Computed values

PET-MAD-S 1.6 (machine-learned potential) gives the magnesium zinc aluminum oxide MgZnAl4O8 (R3m) an elastic constant C44 of 99.04 GPa, a Poisson's ratio (Hill average) of 0.255, a longitudinal speed of sound in a polycrystal of 9.178 km/s, a transverse speed of sound in a polycrystal of 5.266 km/s and an elastic Debye temperature of 826.1 K.
DFT (PBEsol) predicts that Ga7P2As2Sb3 (R3m) has an elastic constant C44 of 33.45 GPa, a Poisson's ratio (Hill average) of 0.248, a Vickers hardness (empirical estimate) of 5.728 GPa, a longitudinal speed of sound in a polycrystal of 4.670 km/s, a transverse speed of sound in a polycrystal of 2.705 km/s and an elastic Debye temperature of 308.3 K.
PET-OMAD-S (machine-learned potential) gives the Ti-Ta-Nb compound TiTa2Nb3 (P4/mmm) an elastic constant C44 of 12.48 GPa, a Poisson's ratio (Hill average) of 0.446, a longitudinal speed of sound in a polycrystal of 3.891 km/s, a transverse speed of sound in a polycrystal of 1.219 km/s and an elastic Debye temperature of 159.6 K.
PET-MAD-S 1.6 (machine-learned potential) predicts that In2GaNAs2 (I-4m2) has an elastic constant C44 of 47.19 GPa, a Poisson's ratio (Hill average) of 0.292, a Vickers hardness (empirical estimate) of 5.612 GPa, a longitudinal speed of sound in a polycrystal of 4.640 km/s, a transverse speed of sound in a polycrystal of 2.513 km/s and an elastic Debye temperature of 298.9 K.
PET-OMat-S+D3(BJ) (machine-learned potential) gives Hf3Zr2S6Se4 (P3m1) an elastic constant C44 of 15.08 GPa and a Poisson's ratio (Hill average) of 0.220.
MACE-MPA-0 (machine-learned potential) predicts that Hg4ZnS4Se (R3m) has an elastic constant C44 of 14.22 GPa, a Poisson's ratio (Hill average) of 0.352, a longitudinal speed of sound in a polycrystal of 3.254 km/s, a transverse speed of sound in a polycrystal of 1.554 km/s and an elastic Debye temperature of 174.6 K.
PET-MAD-S 1.6+D3(BJ) (machine-learned potential) gives Zn3SeTe2 (I-4m2) an elastic constant C44 of 36.23 GPa, a Poisson's ratio (Hill average) of 0.284, a longitudinal speed of sound in a polycrystal of 3.960 km/s, a transverse speed of sound in a polycrystal of 2.173 km/s and an elastic Debye temperature of 243.4 K.
SevenNet-0 (machine-learned potential) gives HgMg4Se2Te3 (R3m) an elastic constant C44 of 11.94 GPa, a Poisson's ratio (Hill average) of 0.346, a longitudinal speed of sound in a polycrystal of 3.630 km/s, a transverse speed of sound in a polycrystal of 1.762 km/s and an elastic Debye temperature of 186.0 K.